RhO(hfac) on Rh(100) (hfac: hexafluoroacetylacetonate) was studied in rev-vdW-DF2, where its nearest-neighbor distance from adsorbate Rh to surface Rh equals 2.58 Å, its minimum bond length from adsorbed-species oxygen to surface rhodium equals 1.99 Å, its minimum bond length from adsorbed-species carbon to surface rhodium equals 2.13 Å, its longest intra-adsorbate Rh-O bond length equals 2.27 Å, its adsorbate O–C bond length equals 1.36 Å and its longest carbon-carbon bond length in the adsorbate equals 1.53 Å.